| compound | symmetry | method | remark | result |
|---|---|---|---|---|
| monoclinic Na2HfSe3 | C2/m | r²SCAN shifted to the HSE06 gap | - | calculated absorption edge offset above E_g 0.46 eV; threshold energy for direct absorption of 10 per micrometer 3.00 eV; direct-transition absorption coefficient α(589 nm) 0.00 per μm; ideal solar cell efficiency for a 0.5 μm thick absorber with direct absorption only 5.2 % |
| tetragonal Sr2Rh3PdAs4 | P-4m2 | DFT (r2SCAN) | metallic, and in good metals electrons carry most of the heat | B/G ratio 3.14; compressional wave velocity 4.55 km s⁻¹; transverse elastic wave velocity v_t 2.15 km s⁻¹; average sound velocity 2.42 km s⁻¹; Θ_D 270 K; theoretical minimum κ_L 0.69 W/m·K |
| orthorhombic Y4Cu3Ag | Pmmm | DFT (r2SCAN) | - | unscreened intraband plasma energy 5.04 eV; lowest bare plasma energy over all polarisations 4.93 eV; first (lowest) plasmon energy 11.89 eV; plasmonic quality factor −ε_1/ε_2 at 633 nm 0.55; solar-weighted absorptance of an optically thick sample 39 %; T_lum (film thickness 10 nm) 51 % |
| hexagonal ErCo3B2 | P6/mmm | DFT (r2SCAN) | - | compression modulus 216 GPa |
| LiN2HO6 | C2/c | r²SCAN with spin–orbit coupling | - | valence-band spin splitting 0.00 meV; valence-band spin-splitting constant 0.00 eV Å; spin splitting Δ_CB 0.00 meV; SOC-induced spin-splitting parameter α (conduction band) 0.00 eV Å |
| CsRbBe2As2 | Cm | r²SCAN+rVV10 | - | mean net atomic charge of Cs from Bader analysis 0.72 e; mean net atomic charge of Rb from Bader analysis 0.78 e; mean net atomic charge of Be from Bader analysis 1.56 e; mean net atomic charge of As from Bader analysis -2.31 e |
| tetragonal ScCo2RuC | P4/mmm | DFT (r2SCAN) | - | rigidity modulus 110 GPa; modulus of elasticity 280 GPa; Poisson's ratio (μ) 0.27; crystallographic density D_x 7.72 g cm⁻³; bulk modulus 203 GPa; universal elastic anisotropy index 0.26 |
| monoclinic RbKCuBr4 | P21/m | r²SCAN+rVV10 | - | electron effective mass m* 2.10 m_0 |
| tetragonal UIr2Si2 | I4/mmm | DFT (r2SCAN) | - | 11 component of the elastic stiffness tensor in Voigt notation 324 GPa; 12 component of the elastic stiffness tensor in Voigt notation 131 GPa; 13 component of the elastic stiffness tensor in Voigt notation 106 GPa; 33 component of the elastic stiffness tensor in Voigt notation 350 GPa; 44 component of the elastic stiffness tensor in Voigt notation 114 GPa; 66 component of the elastic stiffness tensor in Voigt notation 159 GPa |
| Sr5Bi3O12 | P-1 | DFT (r2SCAN) | - | compression modulus 112 GPa |
| tetragonal VNi3Ga2 | P4/mmm | DFT (r2SCAN) | - | V 3d electron count per atom (filled states) 3.9; DOS-weighted average of E − E_F over occupied V 3d states -2.10 eV; Ni 3d electron count per atom (filled states) 8.9; DOS-weighted average of E − E_F over occupied Ni 3d states -2.39 eV; Ga 4s electron count per atom (filled states) 1.1; DOS-weighted average of E − E_F over occupied Ga 4s states -7.89 eV |
| Ho3Ni6Si2 | Im-3m | DFT (r2SCAN) | - | ΔE_f -0.68 eV per atom |